Simulation summary

Within r2SCAN, a Zn atom (bonded to 4 O; 2.37 Å from the defect) at interstitial H (charge -1; as H on metal; nearest metals Zn at 1.6 Å, Zn at 2.4 Å, In at 2.7 Å, In at 3.3 Å and In at 3.4 Å) in amorphous In-Zn-O with In:Zn = 2:1 (remark: such values missed their lab check; a learned potential made the glass; usually not the lowest form at this charge; the sign means little, as η is near 1) is found to have a ⁶⁷Zn quadrupolar coupling constant C_Q of 38.0 MHz and an EFG tensor asymmetry of 0.93.
Within HSE06 on r2SCAN geometries, a Zn atom (bonded to 4 O; to 5 O without the defect; 3.41 Å from the defect) at an O vacancy (charge +2; the missing O was bonded to 2 Ga and 1 Zn; nearest metals Ga at 1.4 Å, Zn at 2.2 Å, Ga at 2.5 Å, Zn at 2.7 Å and Zn at 2.8 Å) in amorphous In-Ga-Zn-O (In:Ga:Zn = 2:1:3) (remark: such values missed their lab check; a learned potential made the glass; includes a lasting rearrangement of the glass) is found to have a ⁶⁷Zn quadrupolar coupling constant C_Q of 28.6 MHz.
Within LAK on r2SCAN geometries, a Zn atom (bonded to 3 O; to 4 O without the defect; 2.28 Å from the defect) at an O vacancy holding one H (charge +1; as H on metal; the missing O was bonded to 1 In and 3 Zn; nearest metals In at 2.0 Å, Zn at 2.1 Å, Zn at 2.3 Å, Zn at 3.1 Å and Zn at 3.2 Å) in amorphous In-Zn-O with In:Zn = 1:5 (remark: such values missed their lab check; a learned potential made the glass) is found to have a ⁶⁷Zn quadrupolar coupling constant C_Q of 43.9 MHz.
A Zn atom (bonded to 3 O; to 4 O without the defect; 1.60 Å from the defect) at an O vacancy with one H 3.4 Å away (charge -1; as H on metal; the missing O was bonded to 3 In and 1 Zn; the metals nearest to the vacant site are Zn at 1.6 Å, In at 1.9 Å, In at 1.9 Å, In at 2.8 Å and In at 3.4 Å) in amorphous In-Zn oxide (In:Zn = 1:1) was studied in HSE06 on r2SCAN geometries (remark: such values missed their lab check; a learned potential made the glass; it may ionize in a larger cell; metals trap two of the electrons, and in HSE06 such forms are almost never as stable as charge +1), where its ⁶⁷Zn quadrupolar coupling constant C_Q equals -16.9 MHz.